We ran PET-MAD-S 1.6 (machine-learned potential) on Al3As2Sb (I-4m2) and found that its K0 is 61 GPa. We ran r2SCAN on MoB4 (Immm) and found that its ΔEf is -0.17 eV atom⁻¹. When HfV2TiO8 (Pm) (P = 8 GPa) is calculated with HSE06, the calculated band gap is 2.52 eV. We ran PBE on TiW2Ge3Si3 (Cm) and found that its calculated band gap is 0.00 eV. When PtPdNi2Si4 (Pm) (-1% biaxial strain parallel to (010)) is calculated with LDA, the cell length a is 5.232 Å, the unit-cell edge length b is 3.469 Å, the c is 5.721 Å, the ρ is 8.496 g/cm^3, the mean nearest-neighbour distance is 2.304 Å and the shortest Pd–neighbor distance in the first coordination shell is 2.408 Å. When HgZn3S4 (P3m1) (+1.5% biaxial strain in the (0001) plane, other dimensions held) is calculated with mBJ, the reciprocal of the direction-averaged inverse hole effective mass is 0.728 m₀. When Cd2HfSnO6 (R3) is calculated with PBE, the K0 is 160 GPa. When Mn3Al (Fm-3m) is calculated with PBE (remark: not the ground state), the elastic constant C12 is 142.9 GPa, the elastic constant C44 is 136.1 GPa, the largest single-site spin moment (m_max) is 0.989 μ_B, the Poisson's ratio (Voigt–Reuss–Hill average) is 0.281, the aggregate compressional wave velocity VP is 6.580 km/s and the transverse acoustic velocity vT in polycrystalline form is 3.631 km/s.